Relaxed structures from a DFT study of these cases:
- Pt on Si's site with added H near the interface of Si3N4 on Si(001)
- Pt on Si's site near the interface of Si3N4 on Si(001)

They can include metastable forms and reference structures, such as a clean host or a free molecule. Learned potentials proposed many of the starting structures, and made any amorphous part.

A periodic cell (H19N72PtSi162, charge -1), relaxed in r2SCAN:
254
Lattice="11.5491 0 0 0 11.5491 0 0.5542 0.4135 28.1478" pbc="T T T"
N 6.864 3.53 0.03
Si 6.565 8.95 0.044
N 11.402 5.028 0.097
N 6.56 10.638 0.125
H 0.114 5.988 0.288
N 4.041 3.93 0.47
N 4.16 0.224 0.576
Si 9.715 0.458 0.803
Si 9.921 4.557 0.981
Si 9.72 8.47 0.972
Si 2.483 3.457 1.15
Si 5.644 3.794 1.217
Si 2.552 11.518 1.24
Si 2.817 7.72 1.325
Si 5.649 11.412 1.415
Si 5.213 7.829 1.543
Si 9.968 2.367 2.222
Si 2.129 5.659 2.344
Si 9.77 6.388 2.375
Si 5.886 5.803 2.508
Si 9.632 10.204 2.485
Si 5.995 1.913 2.581
Si 2.167 9.632 2.574
Si 2.269 1.801 2.709
Si 5.716 9.672 2.929
Si 8.038 2.155 3.73
Si 0.186 6.046 3.696
Si 0.202 2.14 3.792
Si 7.875 6.041 3.769
Si 0.102 9.876 3.764
Si 3.968 5.764 3.89
Si 7.825 9.841 3.951
Si 4.147 1.922 4.061
Si 3.842 9.725 4.222
Si 0.184 4.102 5.112
Si 7.931 4.072 5.119
Si 0.171 7.915 5.132
Si 0.167 0.213 5.195
Si 7.894 0.259 5.228
Si 7.854 7.876 5.235
Si 4.048 3.92 5.306
Si 3.951 7.691 5.321
Si 4.006 0.111 5.497
Si 9.83 4.05 6.519
Si 9.814 7.842 6.537
Si 9.811 0.163 6.599
Si 2.062 4.021 6.567
Si 6.023 4.022 6.565
Si 2.017 7.833 6.61
Si 5.937 7.824 6.597
Si 2.012 0.189 6.692
Si 6.014 0.173 6.689
Si 9.813 2.136 7.911
Si 9.814 5.944 7.934
Si 9.812 9.741 7.937
Si 2.038 2.141 7.988
Si 5.979 2.135 7.983
Si 2.052 5.923 7.963
Si 5.973 5.923 7.963
Si 2.063 9.749 7.973
Si 5.98 9.737 7.972
Si 4.009 2.142 9.295
Si 7.916 2.134 9.316
Si 11.682 2.138 9.349
Si 4.01 5.948 9.283
Si 7.895 5.939 9.317
Si 11.706 5.927 9.341
Si 4.02 9.743 9.291
Si 7.901 9.707 9.329
Si 11.71 9.723 9.351
Si 11.707 0.157 10.619
Si 4.024 11.699 10.565
Si 7.922 11.7 10.578
Si 3.998 4.067 10.673
Si 7.885 4.052 10.712
Si 11.704 4.051 10.737
Si 4.016 7.829 10.707
Si 7.869 7.803 10.755
Si 11.732 7.806 10.763
Si 2.108 11.718 11.922
Si 5.977 11.711 11.863
Si 5.918 4.048 12.032
Si 9.803 11.666 11.982
Si 2.102 4.065 12.079
Si 9.794 4.057 12.104
Si 2.127 7.813 12.144
Si 5.911 7.798 12.124
Si 9.797 7.775 12.122
Si 5.759 2.042 13.21
Si 2.268 2.066 13.271
Si 9.8 2.051 13.299
Si 2.099 9.85 13.338
Si 5.961 9.854 13.28
Si 9.8 9.752 13.371
Si 2.157 5.906 13.619
Si 5.859 5.873 13.581
Si 9.799 5.908 13.607
H 3.978 3.842 14.045
Si 7.751 2.002 14.513
Si 11.821 2.019 14.582
Si 4.055 10.085 14.61
Si 7.854 9.739 14.679
Si 11.725 9.785 14.719
Pt 4.039 2.395 14.785
Si 7.799 5.836 14.927
Si 11.77 5.919 14.992
Si 4.02 5.917 15.183
Si 7.831 11.721 15.931
Si 4.124 8.253 15.964
Si 11.678 11.737 16.025
Si 4.029 0.411 16.077
Si 7.835 3.726 16.076
Si 11.745 3.784 16.101
Si 7.76 7.867 16.153
Si 11.854 7.982 16.252
Si 3.968 3.839 16.684
H 9.613 9.786 17.134
Si 9.691 0.682 17.26
Si 9.796 3.157 17.262
Si 9.743 8.296 17.301
Si 2.044 0.261 17.408
Si 2.382 8.704 17.407
Si 5.996 11.716 17.396
Si 5.894 8.555 17.474
Si 6.14 3.248 17.663
Si 1.829 3.344 17.764
N 6.064 10.151 18.204
N 2.125 10.267 18.277
N 6.266 1.569 18.465
N 1.644 1.661 18.494
N 2.779 7.461 18.575
H 6.372 6.668 18.782
N 5.665 7.4 18.761
N 9.811 4.004 18.867
H 11.587 7.204 18.927
H 6.811 10.117 18.907
N 6.661 4.361 18.968
N 1.335 4.558 18.973
Si 4.19 6.864 19.43
N 11.137 9.897 19.441
Si 9.932 11.162 19.381
N 4.028 5.138 19.487
Si 1.361 7.358 19.56
Si 9.831 8.717 19.608
Si 8.236 4.077 19.67
Si 11.333 4.26 19.764
Si 1.249 10.167 19.795
Si 0.789 1.38 20.044
N 8.757 10.083 20.119
N 10.674 0.878 20.21
Si 6.419 1.703 20.215
Si 5.386 4.33 20.208
Si 2.474 4.925 20.286
H 10.052 1.665 20.361
N 7.837 2.624 20.615
N 1.633 8.76 20.575
N 5.12 2.732 20.72
N 0.502 2.931 20.662
N 1.75 6.363 20.846
N 1.59 11.552 20.82
H 4.004 10.259 20.878
N 9.308 7.769 20.992
H 6.145 8.693 21.02
N 8.403 5.053 21.093
N 4.169 7.205 21.211
N 10.958 5.075 21.281
N 5.997 0.577 21.51
Si 2.589 7.753 21.545
H 6.523 5.821 21.633
Si 8.36 9.227 21.593
N 5.793 5.122 21.697
Si 9.602 6.157 21.685
N 6.632 9.233 21.735
N 3.09 4.395 21.835
N 3.994 10.407 21.89
Si 11.254 3.49 22.047
Si 8.308 3.591 21.993
Si 4.894 1.811 22.161
Si 4.29 5.726 22.224
Si 2.658 11.487 22.231
Si 5.708 10.585 22.288
N 3.18 1.588 22.372
N 9.791 2.778 22.388
H 11.601 8.75 22.465
Si 2.51 3.119 22.842
H 11.032 11.574 22.803
N 11.316 7.981 23.061
N 2.418 8.091 23.134
N 0.826 3.048 23.223
N 8.97 9.547 23.233
N 9.291 6.425 23.422
N 7.998 3.812 23.71
N 5.447 2.041 23.824
Si 9.822 8.092 23.829
N 2.106 10.849 23.816
N 10.897 11.529 23.813
N 8.227 0.948 23.863
Si 9.11 2.419 23.905
N 4.218 5.958 23.933
Si 1.111 7.44 23.944
N 6.058 10.828 24.004
N 1.359 5.798 24.107
H 4.438 7.928 24.249
Si 9.233 11.084 24.178
Si 2.675 9.259 24.329
Si 6.593 0.887 24.446
N 3.083 3.534 24.387
H 0.593 5.283 24.529
Si 8.394 5.33 24.478
N 4.308 8.827 24.704
Si 11.988 2.747 24.844
Si 2.827 5.209 24.755
Si 0.803 11.544 24.777
N 7.044 6.302 24.893
Si 5.496 5.643 25.026
N 10.281 2.512 25.077
Si 4.47 2.8 25.074
N 1.413 8.441 25.342
Si 5.566 9.775 25.287
N 1.296 1.489 25.539
N 10.102 8.399 25.557
N 5.243 4.141 25.8
N 11.949 4.085 25.91
N 8.815 10.839 25.857
N 9.117 4.888 26.013
N 6.583 1.011 26.192
N 11.887 10.72 26.151
N 3.93 1.733 26.319
Si 10.308 3.725 26.253
N 6.989 8.841 26.285
Si 11.666 9.041 26.267
Si 6.773 7.077 26.449
Si 8.825 9.226 26.356
N 2.817 5.34 26.498
N 4.758 10.582 26.526
N 5.198 6.52 26.582
Si 2.31 1.717 26.943
Si 5.043 0.637 27.004
H 4.046 10.039 26.995
Si 8.007 11.938 27.033
Si 4.446 5.063 27.079
Si 1.419 4.576 27.166
H 10.257 3.256 27.635
Si 8.587 5.083 27.682
N 7.797 6.584 27.694
Si 12.001 11.079 27.829
N 9.038 1.328 27.903
N 2.059 3.18 27.943
H 2.99 8.317 28.042
N 11.607 9.251 28.033
N 2.043 11.882 27.996
H 7.76 2.976 28.122
H 8.392 7.312 28.078
N 8.847 9.002 28.066

A periodic cell (H19N72PtSi162, net moment 1 μB), relaxed in r2SCAN:
254
Lattice="11.5491 0 0 0 11.5491 0 0.5542 0.4135 28.1478" pbc="T T T"
N 6.862 3.527 0.029
Si 6.563 8.947 0.04
N 11.403 5.024 0.093
N 6.559 10.635 0.122
H 0.108 5.989 0.272
N 4.038 3.931 0.466
N 4.159 0.221 0.573
Si 9.715 0.456 0.796
Si 9.922 4.555 0.977
Si 9.718 8.466 0.969
Si 2.48 3.456 1.145
Si 5.641 3.795 1.214
Si 2.55 11.516 1.236
Si 2.814 7.721 1.323
Si 5.647 11.411 1.411
Si 5.21 7.83 1.541
Si 9.966 2.366 2.216
Si 2.125 5.66 2.342
Si 9.768 6.388 2.373
Si 5.884 5.806 2.506
Si 9.629 10.204 2.481
Si 5.992 1.914 2.577
Si 2.163 9.633 2.573
Si 2.266 1.801 2.705
Si 5.713 9.674 2.926
Si 8.035 2.159 3.724
Si 0.182 6.052 3.696
Si 0.199 2.144 3.787
Si 7.873 6.048 3.768
Si 0.098 9.88 3.762
Si 3.965 5.769 3.886
Si 7.821 9.847 3.947
Si 4.145 1.927 4.056
Si 3.838 9.731 4.218
Si 0.18 4.106 5.107
Si 7.927 4.077 5.114
Si 0.166 7.923 5.134
Si 0.162 0.218 5.191
Si 7.889 0.266 5.222
Si 7.85 7.885 5.235
Si 4.045 3.925 5.301
Si 3.947 7.697 5.318
Si 4.002 0.117 5.493
Si 9.826 4.058 6.514
Si 9.807 7.859 6.542
Si 9.805 0.172 6.595
Si 2.059 4.029 6.56
Si 6.019 4.029 6.559
Si 2.015 7.843 6.609
Si 5.931 7.835 6.596
Si 2.008 0.197 6.686
Si 6.01 0.181 6.683
Si 9.807 2.144 7.907
Si 9.808 5.954 7.926
Si 9.805 9.763 7.946
Si 2.034 2.15 7.981
Si 5.974 2.143 7.976
Si 2.049 5.93 7.956
Si 5.966 5.93 7.957
Si 2.061 9.762 7.972
Si 5.972 9.75 7.972
Si 7.909 2.145 9.31
Si 11.679 2.149 9.342
Si 4.004 2.154 9.288
Si 11.701 5.943 9.327
Si 4.005 5.957 9.279
Si 7.889 5.952 9.307
Si 7.887 9.725 9.337
Si 4.016 9.76 9.296
Si 11.712 9.739 9.354
Si 4.018 0.174 10.572
Si 7.908 0.175 10.59
Si 11.708 0.177 10.624
Si 3.99 4.073 10.669
Si 7.884 4.064 10.7
Si 11.689 4.066 10.718
Si 4.011 7.84 10.702
Si 7.866 7.813 10.748
Si 11.726 7.816 10.754
Si 2.113 0.183 11.943
Si 5.955 0.181 11.891
Si 5.917 4.079 12.021
Si 9.799 11.667 11.979
Si 2.082 4.095 12.061
Si 9.788 4.069 12.095
Si 2.121 7.826 12.132
Si 5.909 7.81 12.111
Si 9.794 7.779 12.112
Si 5.836 2.097 13.234
Si 2.18 2.116 13.279
Si 9.8 2.057 13.277
Si 2.087 9.855 13.341
Si 5.966 9.857 13.282
Si 9.797 9.751 13.363
Si 2.139 5.922 13.608
Si 5.867 5.892 13.571
Si 9.796 5.914 13.6
H 3.958 3.723 13.961
Si 7.795 2.002 14.534
Si 11.776 2.021 14.601
Si 4.052 10.055 14.595
Si 7.858 9.73 14.677
Si 11.714 9.778 14.716
Pt 4.023 2.31 14.761
Si 7.802 5.838 14.922
Si 11.76 5.924 14.988
Si 4.017 5.919 15.149
Si 7.841 11.706 15.929
Si 4.122 8.236 15.97
Si 11.662 11.725 16.023
Si 4.032 0.363 16.1
Si 7.853 3.731 16.076
Si 11.723 3.792 16.1
Si 7.766 7.86 16.15
Si 11.844 7.979 16.251
Si 3.976 3.829 16.65
H 9.605 9.782 17.132
Si 9.688 0.673 17.273
Si 9.794 3.149 17.273
Si 9.739 8.294 17.307
Si 2.369 8.686 17.402
Si 6.015 11.689 17.401
Si 2.024 11.789 17.408
Si 5.902 8.53 17.472
Si 6.169 3.211 17.655
Si 1.802 3.315 17.75
N 6.074 10.125 18.201
N 2.113 10.249 18.269
N 6.278 1.545 18.459
N 1.634 1.643 18.485
N 2.772 7.437 18.558
N 5.659 7.369 18.744
H 6.376 6.65 18.791
N 9.807 3.993 18.868
H 11.584 7.184 18.911
H 6.807 10.088 18.921
N 6.657 4.334 18.952
N 1.331 4.534 18.953
N 4.021 5.101 19.444
Si 4.182 6.835 19.413
N 11.132 9.886 19.441
Si 9.928 11.151 19.394
Si 1.356 7.336 19.549
Si 9.823 8.709 19.614
Si 8.232 4.064 19.672
Si 11.33 4.247 19.762
Si 1.244 10.149 19.797
Si 0.786 1.366 20.051
N 8.75 10.074 20.122
N 10.672 0.869 20.214
Si 6.423 1.683 20.219
Si 5.377 4.301 20.192
Si 2.47 4.897 20.272
H 10.05 1.652 20.385
N 7.834 2.613 20.613
N 1.633 8.736 20.561
N 5.113 2.704 20.704
N 0.506 2.922 20.659
N 1.748 6.337 20.828
N 1.591 11.536 20.814
H 4.008 10.252 20.872
N 9.3 7.757 20.987
H 6.134 8.663 21.036
N 8.399 5.043 21.088
N 4.162 7.174 21.19
N 10.955 5.064 21.274
N 5.998 0.559 21.507
Si 2.584 7.729 21.536
H 6.523 5.794 21.608
Si 8.354 9.213 21.599
N 5.787 5.102 21.671
Si 9.6 6.147 21.684
N 6.628 9.215 21.737
N 3.095 4.375 21.818
N 3.993 10.393 21.884
Si 11.253 3.482 22.046
Si 8.307 3.582 21.993
Si 4.891 1.793 22.157
Si 4.29 5.705 22.216
Si 2.658 11.471 22.232
Si 5.706 10.568 22.291
N 3.177 1.573 22.364
N 9.79 2.768 22.382
H 11.6 8.758 22.484
Si 2.51 3.104 22.837
H 11.031 11.564 22.8
N 11.313 7.968 23.052
N 2.418 8.076 23.123
N 0.826 3.037 23.218
N 8.97 9.535 23.231
N 9.293 6.413 23.419
N 7.997 3.802 23.707
N 5.446 2.03 23.816
Si 9.823 8.08 23.83
N 2.105 10.835 23.81
N 10.898 11.519 23.81
N 8.227 0.938 23.857
Si 9.11 2.408 23.903
N 4.222 5.944 23.921
Si 1.109 7.427 23.937
N 6.057 10.818 24.002
N 1.361 5.784 24.093
H 4.441 7.918 24.243
Si 9.234 11.075 24.177
Si 2.675 9.245 24.323
Si 6.593 0.877 24.442
N 3.086 3.525 24.377
H 0.597 5.269 24.522
Si 8.394 5.321 24.477
Si 2.828 5.199 24.747
N 4.308 8.818 24.696
Si 11.988 2.739 24.84
Si 0.804 11.535 24.774
N 7.046 6.295 24.887
Si 5.498 5.635 25.021
N 10.281 2.505 25.074
Si 4.471 2.791 25.069
N 1.411 8.428 25.333
Si 5.564 9.765 25.287
N 1.298 1.481 25.534
N 10.102 8.391 25.556
N 5.243 4.133 25.794
N 11.949 4.079 25.903
N 8.815 10.832 25.855
N 9.116 4.88 26.011
N 11.892 10.71 26.147
N 6.581 1.004 26.187
N 3.929 1.726 26.314
Si 10.309 3.718 26.25
N 6.988 8.835 26.282
Si 11.668 9.032 26.264
Si 6.772 7.071 26.445
Si 8.825 9.22 26.354
N 2.816 5.334 26.489
N 4.755 10.574 26.523
N 5.197 6.514 26.573
Si 2.31 1.712 26.939
Si 5.041 0.629 26.999
H 4.042 10.033 26.994
Si 8.006 11.934 27.029
Si 4.444 5.058 27.072
Si 1.419 4.571 27.16
H 10.264 3.254 27.634
Si 8.586 5.079 27.679
N 7.794 6.58 27.691
Si 12.001 11.073 27.825
N 9.038 1.326 27.898
N 2.059 3.176 27.938
H 2.986 8.319 28.041
N 11.607 9.244 28.031
N 2.041 11.879 27.994
H 7.755 2.973 28.12
H 8.389 7.309 28.074
N 8.845 8.998 28.064

A periodic cell (H19N72PtSi162, net moment 1 μB), relaxed in r2SCAN:
254
Lattice="11.5491 0 0 0 11.5491 0 0.5542 0.4135 28.1478" pbc="T T T"
N 6.863 3.531 0.025
Si 6.566 8.952 0.042
N 11.403 5.03 0.093
N 6.561 10.64 0.122
H 0.106 5.995 0.273
N 4.04 3.933 0.465
N 4.16 0.224 0.573
Si 9.717 0.459 0.797
Si 9.924 4.557 0.978
Si 9.722 8.47 0.968
Si 2.482 3.459 1.145
Si 5.643 3.796 1.212
Si 2.551 11.518 1.237
Si 2.816 7.721 1.321
Si 5.648 11.413 1.412
Si 5.212 7.831 1.539
Si 9.969 2.368 2.217
Si 2.127 5.659 2.338
Si 9.771 6.389 2.372
Si 5.886 5.805 2.503
Si 9.633 10.204 2.482
Si 5.994 1.915 2.575
Si 2.164 9.632 2.572
Si 2.269 1.803 2.704
Si 5.716 9.673 2.925
Si 8.038 2.156 3.723
Si 0.186 6.045 3.694
Si 0.202 2.14 3.787
Si 7.874 6.042 3.764
Si 0.1 9.873 3.766
Si 3.967 5.763 3.882
Si 7.825 9.84 3.948
Si 4.147 1.922 4.054
Si 3.84 9.725 4.216
Si 0.183 4.101 5.107
Si 7.929 4.073 5.112
Si 0.168 7.909 5.136
Si 0.165 0.213 5.191
Si 7.893 0.261 5.221
Si 7.851 7.875 5.232
Si 4.048 3.92 5.298
Si 3.949 7.688 5.313
Si 4.005 0.112 5.49
Si 9.827 4.049 6.513
Si 9.806 7.835 6.54
Si 9.807 0.165 6.595
Si 2.063 4.02 6.559
Si 6.021 4.021 6.557
Si 2.021 7.829 6.608
Si 5.931 7.822 6.591
Si 2.012 0.189 6.684
Si 6.013 0.173 6.68
Si 9.808 2.14 7.909
Si 9.802 5.933 7.94
Si 9.807 9.742 7.929
Si 2.038 2.14 7.979
Si 5.977 2.135 7.974
Si 2.054 5.917 7.959
Si 5.966 5.919 7.957
Si 2.066 9.75 7.966
Si 5.975 9.738 7.963
Si 4.008 2.139 9.287
Si 7.908 2.132 9.313
Si 11.683 2.14 9.339
Si 4.01 5.939 9.285
Si 7.875 5.92 9.325
Si 11.707 5.926 9.332
Si 7.894 9.704 9.317
Si 11.71 9.722 9.334
Si 4.021 9.751 9.289
Si 4.029 0.16 10.57
Si 11.705 0.155 10.598
Si 7.916 11.695 10.566
Si 7.857 4.032 10.734
Si 3.997 4.051 10.678
Si 11.695 4.051 10.729
Si 4.016 7.831 10.695
Si 7.871 7.799 10.741
Si 11.726 7.809 10.746
Si 2.103 0.182 11.907
Si 5.984 11.712 11.869
Si 9.803 11.656 11.957
Si 5.882 4.008 12.082
Si 2.1 4.086 12.073
Si 9.786 4.057 12.092
Si 2.123 7.833 12.12
Si 5.914 7.793 12.102
Si 9.797 7.771 12.108
Si 5.83 1.979 13.316
Si 9.791 2.043 13.259
Si 2.128 2.078 13.27
Si 5.986 9.842 13.266
Si 2.086 9.867 13.324
Si 9.804 9.749 13.351
Si 2.13 5.93 13.591
Si 5.874 5.874 13.558
Si 9.796 5.906 13.594
Si 7.832 1.994 14.51
Si 11.729 2.029 14.558
Si 4.063 10.106 14.561
Si 7.871 9.73 14.674
Si 11.719 9.789 14.71
Pt 3.995 2.365 14.755
Si 7.803 5.832 14.921
Si 11.76 5.925 14.987
Si 4.014 5.941 15.099
H 2.653 3.021 15.436
Si 7.879 11.714 15.919
Si 4.123 8.275 15.958
Si 11.662 11.746 16.005
Si 4.059 0.428 16.082
Si 7.851 3.721 16.062
Si 11.73 3.788 16.09
Si 7.775 7.86 16.145
Si 11.846 7.987 16.241
Si 3.952 3.8 16.711
H 9.61 9.79 17.128
Si 9.707 0.685 17.281
Si 9.796 3.161 17.276
Si 9.746 8.302 17.306
Si 2.013 0.288 17.389
Si 2.365 8.702 17.391
Si 6.057 11.719 17.381
Si 5.911 8.543 17.456
Si 6.178 3.224 17.661
Si 1.798 3.348 17.786
N 6.066 10.147 18.171
N 2.131 10.283 18.239
N 6.298 1.558 18.461
N 1.613 1.664 18.493
N 2.779 7.455 18.547
N 5.66 7.392 18.735
H 6.387 6.684 18.799
N 9.807 4.011 18.869
H 11.591 7.212 18.914
H 6.776 10.11 18.913
N 6.662 4.351 18.954
N 1.317 4.567 18.971
N 4.02 5.12 19.444
Si 4.187 6.854 19.409
N 11.148 9.901 19.431
Si 9.938 11.162 19.398
Si 1.366 7.361 19.546
Si 9.838 8.72 19.613
Si 8.235 4.08 19.677
Si 11.322 4.265 19.774
Si 1.263 10.176 19.778
Si 0.777 1.38 20.059
N 8.762 10.082 20.119
N 10.668 0.871 20.243
Si 6.429 1.696 20.221
Si 5.377 4.315 20.191
Si 2.468 4.926 20.279
H 10.043 1.649 20.427
N 1.661 8.766 20.544
N 7.837 2.629 20.618
N 5.115 2.716 20.699
N 0.498 2.936 20.662
N 1.753 6.369 20.832
N 1.601 11.554 20.807
H 4.015 10.273 20.869
N 9.309 7.769 20.986
H 6.138 8.673 21.038
N 8.402 5.058 21.093
N 4.172 7.192 21.187
N 10.958 5.08 21.284
N 6.002 0.572 21.506
Si 2.599 7.758 21.532
H 6.528 5.8 21.61
Si 8.362 9.225 21.596
N 5.787 5.113 21.671
Si 9.603 6.161 21.69
N 6.635 9.231 21.732
N 3.094 4.393 21.818
N 3.998 10.407 21.882
Si 8.308 3.597 21.999
Si 11.254 3.496 22.053
Si 4.895 1.806 22.156
Si 4.293 5.721 22.217
Si 2.662 11.485 22.23
Si 5.712 10.581 22.291
N 3.18 1.588 22.363
N 9.791 2.783 22.386
H 11.602 8.778 22.491
Si 2.513 3.118 22.837
H 11.032 11.579 22.8
N 11.317 7.982 23.05
N 2.422 8.095 23.119
N 0.829 3.047 23.22
N 8.975 9.547 23.23
N 9.296 6.426 23.423
N 7.998 3.815 23.711
N 5.449 2.04 23.816
Si 9.827 8.092 23.831
N 2.108 10.849 23.808
N 10.9 11.53 23.81
N 8.229 0.949 23.858
Si 9.111 2.42 23.907
N 4.225 5.958 23.921
Si 1.115 7.44 23.932
N 6.061 10.828 24.002
N 1.365 5.797 24.091
H 4.443 7.928 24.243
Si 9.237 11.086 24.177
Si 2.679 9.259 24.323
Si 6.595 0.887 24.444
N 3.09 3.537 24.376
H 0.602 5.285 24.525
Si 8.397 5.333 24.481
Si 2.831 5.211 24.748
N 4.312 8.828 24.694
Si 11.991 2.749 24.842
Si 0.807 11.546 24.774
N 7.048 6.306 24.889
Si 5.501 5.645 25.022
N 10.284 2.515 25.075
Si 4.473 2.801 25.069
N 1.415 8.44 25.33
Si 5.568 9.774 25.287
N 1.3 1.491 25.534
N 10.106 8.401 25.555
N 5.245 4.143 25.793
N 11.953 4.091 25.901
N 8.817 10.841 25.855
N 9.12 4.89 26.013
N 11.894 10.719 26.146
N 6.583 1.013 26.188
N 3.932 1.735 26.314
Si 10.313 3.729 26.251
N 6.991 8.843 26.282
Si 11.672 9.041 26.263
Si 6.775 7.079 26.447
Si 8.828 9.229 26.354
N 2.819 5.342 26.489
N 4.756 10.583 26.52
N 5.199 6.522 26.575
Si 2.313 1.72 26.94
Si 5.043 0.637 27
H 4.047 10.04 26.994
Si 8.008 11.941 27.03
Si 4.447 5.065 27.073
Si 1.421 4.579 27.16
H 10.271 3.258 27.633
Si 8.587 5.085 27.682
N 7.797 6.586 27.693
Si 12.004 11.079 27.825
N 9.04 1.331 27.9
N 2.06 3.183 27.938
H 2.987 8.317 28.038
N 11.61 9.25 28.029
N 2.043 11.885 27.993
H 7.758 2.977 28.117
H 8.393 7.314 28.076
N 8.849 9.004 28.064
